DFT results

CCSD(T)//ωB97X-D3(BJ) predicts that the gas-phase ion-pair formation e⁻ + SbBr2(NH2) → SbBr(NH2)⁺ + Br⁻ + e⁻ (remark: not checked against measurements) has a 0 K thermochemical threshold energy of 6.81 eV.
B2GP-PLYP-D3(BJ)//ωB97X-D3(BJ) predicts that the gas-phase ion-pair formation e⁻ + As(SiMe3)Cl2 → AsCl2⁻ + SiMe3⁺ + e⁻ (remark: not checked against measurements; a ground state's spin is unsure) has a 0 K thermochemical threshold energy of 7.23 eV.
r²SCAN-D4//ωB97X-D3(BJ) gives the gas-phase dissociative electron attachment e⁻ + SiI(NMe2) → Si(NMe2)⁻ + I (remark: not checked against measurements; a ground state's spin is unsure) a 0 K thermochemical threshold energy of 2.70 eV.
ωB97M-V//ωB97X-D3(BJ) gives the gas-phase electron-impact dissociative ionization SiF(OH)2 + e⁻ → OH⁺ + SiF(OH) + 2e⁻ (remark: not checked against measurements) a 0 K thermochemical threshold energy of 16.16 eV.
B2GP-PLYP-D3(BJ)//ωB97X-D3(BJ) predicts that the gas-phase dissociative electron attachment e⁻ + GaMe(NMe2)2 → Ga(NMe2)2⁻ + CH3 (remark: not checked against measurements) has a 0 K thermochemical threshold energy of 1.66 eV.
r²SCAN-D4//ωB97X-D3(BJ) gives the gas-phase dissociative ionization e⁻ + Fe(C4H6)(CO) → Fe(CO) + 1,3-C4H6⁺ + 2 e⁻ (ligand: butadiene) (remark: not checked against measurements; a ground state's spin is unsure) a 0 K thermochemical threshold energy of 11.24 eV.
ωB97M-V//ωB97X-D3(BJ) gives the dissociative attachment process e + ClF5 → F⁻ + ClF4 in the gas phase (remark: not checked against measurements) a 0 K thermochemical threshold energy of -1.56 eV.
CCSD(T)//ωB97X-D3(BJ) predicts that the gas-phase dissociative electron attachment e⁻ + GaMeCl2 → GaCl2 + CH3⁻ (remark: not checked against measurements) has a 0 K thermochemical threshold energy of 3.21 eV.
CCSD(T)//ωB97X-D3(BJ) gives the gas-phase dissociative ionization e⁻ + Ge2H6 → GeH2(GeH3) + H⁺ + 2 e⁻ (remark: not checked against measurements) a 0 K thermochemical threshold energy of 17.11 eV.
ωB97M-V//ωB97X-D3(BJ) predicts that the dissociative attachment process e + CHF2CF2CHF2 → F⁻ + CHF2CFCHF2 in the gas phase (parent molecule: 1,1,2,2,3,3-hexafluoropropane) (remark: not checked against measurements) has a 0 K thermochemical threshold energy of 1.69 eV.
r²SCAN-D4//ωB97X-D3(BJ) predicts that Mo(CO)5⁻ formation by electron attachment to gas-phase MoH(CO)5 with loss of a neutral hydrogen atom (remark: not checked against measurements) has a 0 K thermochemical threshold energy of -0.64 eV.
PBE0-D3(BJ)//ωB97X-D3(BJ) predicts that the fragmentation of gaseous In(OH) into In⁻ and OH upon electron attachment (remark: not checked against measurements; an atom's spin-orbit lowering may be too small) has a 0 K thermochemical threshold energy of 3.51 eV.
r²SCAN-D4//ωB97X-D3(BJ) predicts that the gas-phase electron-impact dissociative ionization e + CH2FI → CHFI⁺ + H + 2e has a 0 K thermochemical threshold energy of 12.15 eV.
B2GP-PLYP-D3(BJ)//ωB97X-D3(BJ) predicts that the gas-phase dissociative ionization e⁻ + GeH2(tBu) → GeH2⁺ (as loosely held pieces) + tBu + 2 e⁻ (remark: not checked against measurements) has a 0 K thermochemical threshold energy of 10.61 eV.
CCSD(T)//ωB97X-D3(BJ) gives the gas-phase dissociative ionization e⁻ + SiCp → Si⁺ + Cp + 2 e⁻ (remark: not checked against measurements) a 0 K thermochemical threshold energy of 11.11 eV.
r²SCAN-D4//ωB97X-D3(BJ) predicts that the electron-induced dipolar dissociation of gaseous ScCl2(NCO) into Cl⁻ and ScCl(NCO)⁺ (remark: not checked against measurements) has a 0 K thermochemical threshold energy of 8.46 eV.
PBE0-D3(BJ)//ωB97X-D3(BJ) predicts that the gas-phase dipolar dissociation e⁻ + MoCl(CO)3 → MoCl(CO)2⁻ + CO⁺ + e⁻ (remark: not checked against measurements) has a 0 K thermochemical threshold energy of 13.52 eV.
B2GP-PLYP-D3(BJ)//ωB97X-D3(BJ) gives the gas-phase dipolar dissociation e⁻ + Mo(C2H4)(CO)5 → Mo(C2H4)(CO)4⁻ + CO⁺ + e⁻ (remark: not checked against measurements) a 0 K thermochemical threshold energy of 13.92 eV.
B2GP-PLYP-D3(BJ)//ωB97X-D3(BJ) predicts that dissociative ionization of gaseous HN3 into N2H + N⁺ + 2 e⁻ by electron impact (parent molecule: hydrazoic acid) (remark: this method's mean absolute error is over its lab check's limit) has a 0 K thermochemical threshold energy of 18.94 eV.
r²SCAN-D4//ωB97X-D3(BJ) predicts that the gas-phase ion-pair formation e⁻ + SiH2(AsH3) → SiH(AsH3)⁺ + H⁻ + e⁻ (remark: not checked against measurements) has a 0 K thermochemical threshold energy of 9.52 eV.
PBE0-D3(BJ)//ωB97X-D3(BJ) predicts that the gas-phase dissociative electron attachment e⁻ + GaCl2(NMe2) → GaCl2⁻ + NMe2 (remark: not checked against measurements) has a 0 K thermochemical threshold energy of 0.02 eV.
CCSD(T)//ωB97X-D3(BJ) gives the process e⁻ + Si2HCl5 → SiCl3⁻ + SiHCl2 (DEA, gas phase) (parent molecule: pentachlorodisilane) (remark: not checked against measurements) a 0 K thermochemical threshold energy of 0.41 eV.
ωB97M-V//ωB97X-D3(BJ) gives the gas-phase dissociative ionization e⁻ + MgCp(SMe) → Mg(SMe)⁺ + Cp + 2 e⁻ (remark: not checked against measurements) a 0 K thermochemical threshold energy of 10.58 eV.
B2GP-PLYP-D3(BJ)//ωB97X-D3(BJ) gives the dissociative attachment process e + BHBr2 → H⁻ + BBr2 in the gas phase (remark: not checked against measurements) a 0 K thermochemical threshold energy of 3.81 eV.